{"compound": "rutile TiO2 with 2 Ti replaced by Al and 1 oxygen vacancy in a supercell of 16 formula units", "system": "lowest arrangement found, (001) film clamped to the lattice of RuO2, space group Fmm2", "method": "LDA", "remark": "not checked against measurements; the rutile cell can't hold a distortion that may lower it", "calculated bandgap [eV]": 1.94}
{"compound": "pair of In2S3 monolayers isostructural with α-In2Se3 and stacked fourfold side to fourfold side as AcBbA (lower) and BcCaB (upper)", "system": "sites labeled bottom to top, uppercase for anions and lowercase for cations", "method": "rev-vdW-DF2 with spin-orbit coupling", "remark": "not checked against measurements; a layer's own planes slip at some shifts, so it may keep its form only by symmetry", "calculated bandgap [eV]": 0.90}
{"compound": "non-polar orthorhombic (Pbcn) HfO2 with Zr on 50% of the cation sites", "system": "stress-free, one quasi-random Hf16Zr16O64 cell", "method": "PBEsol", "calculated bandgap (counting any defect levels) [eV]": 4.58}
{"compound": "BaTiO3 (perovskite)", "system": "Cm phase under (001) epitaxial strain to match SrMoO3", "method": "LDA", "remark": "not checked against measurements", "calculated bandgap [eV]": 1.89}
{"compound": "orthorhombic antipolar Hf0.25Zr0.75O2 (space group No. 61, Pbca) containing uncompensated oxygen vacancies on 6.25% of the O sublattice", "system": "fully relaxed Zr24Hf8O60 supercell, one special quasi-random structure", "method": "HSE06 on r2SCAN+rVV10 geometries", "remark": "not checked against measurements", "calculated bandgap (counting any defect levels) [eV]": 2.10}
{"compound": "calcium-substituted zincblende Al0.75Sc0.25N with a cation-site dopant fraction of 6.25% balanced by vacancies at 2.08% of the nitrogen positions", "system": "fully relaxed Al33Sc12Ca3N47 supercell, one special quasi-random structure", "method": "HSE06 on r2SCAN+rVV10 geometries", "remark": "this method missed its lab check", "calculated bandgap (counting any defect levels) [eV]": 2.19}
{"compound": "monoclinic (P21/c) HfO2", "system": "clamped to the polar phase's (111) plane at -2% biaxial strain, in its own lowest orientation", "method": "HSE06 on r2SCAN+rVV10 geometries", "remark": "not checked against measurements; the monoclinic phase is strongly distorted", "calculated bandgap [eV]": 6.27}
{"compound": "wurtzite AlN with 8.33% In on the cation sublattice, the In atoms occupying only every other basal plane", "system": "zero stress, Al44In4N48 supercell, lowest-energy unconstrained polarization switching path found for 48 formula units", "method": "HSE06 on r2SCAN+rVV10 geometries", "calculated bandgap (at the transition state) [eV]": 4.43}
{"compound": "Gd-doped wurtzite GaN with Gd on 25% of cation sites", "system": "stress-free, one Ga36Gd12N48 SQS, homogeneous ferroelectric reversal along the path through the layered-hexagonal nonpolar reference", "method": "HSE06 on r2SCAN+rVV10 geometries", "remark": "4f levels left out", "calculated bandgap (at the transition state) [eV]": 2.10}
{"compound": "Lu-doped wurtzite AlN with Lu on 33.3% of cation sites", "system": "(0001) film, in-plane biaxial strain -3%, a single quasi-random Al32Lu16N48 configuration", "method": "HSE06 on r2SCAN+rVV10 geometries", "remark": "this method missed its lab check", "calculated bandgap (counting any defect levels) [eV]": 4.45}
{"compound": "(001)-oriented rock-salt MgO/BeO superlattice", "system": "7 and 1 cation planes in turn, stress-free, space group Pmc21", "method": "LDA", "remark": "not checked against measurements; functionals give different space groups", "calculated bandgap [eV]": 4.92}
{"compound": "polar orthorhombic (Pca21) HfO2 with N on 3.12% of the anion sites and compensating vacancies on 1.56% of the O sites", "system": "stress-free, Hf32O61N2 cell, uniform polarization reversal with the polar and spacer layers swapping roles", "method": "HSE06 on r2SCAN+rVV10 geometries", "remark": "another path to the same state is lower", "calculated bandgap (at the transition state) [eV]": 4.26}
{"compound": "ferroelectric orthorhombic phase of HfO2 with 50% Zr on cation sites, the dopants filling neighbouring cation layers perpendicular to [010] one after another", "system": "Hf16Zr16O64 supercell, zero stress", "method": "r²SCAN", "calculated bandgap (counting any defect levels) [eV]": 4.65}
{"compound": "wurtzite Al0.67Sc0.33N with Zn on 12.5% of the cation sites and compensating vacancies on 4.17% of the N sites", "system": "stress-free, one Al26Sc16Zn6N46 SQS, homogeneous ferroelectric reversal along the path through the layered-hexagonal nonpolar reference", "method": "HSE06 on r2SCAN+rVV10 geometries", "calculated bandgap (at the transition state) [eV]": 1.53}
{"compound": "tetragonal (P42/nmc) ZrO2 co-doped with 6.25 at.% La and 6.25 at.% Ta (cation basis)", "system": "εxx = εyy = 0% referred to the polar phase's (001) plane, this phase's own lowest-energy orientation, one SQS realization, Zr28La2Ta2O64", "method": "HSE06 on r2SCAN+rVV10 geometries", "remark": "not checked against measurements", "calculated bandgap (counting any defect levels) [eV]": 5.53}
{"compound": "tetragonal ZrO2:Ce (P42/nmc, Ce at 12.5% of cations)", "system": "εxx = εyy = +2% referred to the polar phase's (111) plane, this phase's own lowest-energy orientation, one SQS realization, Zr28Ce4O64", "method": "r²SCAN", "remark": "not checked against measurements; the tetragonal cell is distorted, and is tetragonal only on average", "calculated bandgap (counting any defect levels) [eV]": 2.35}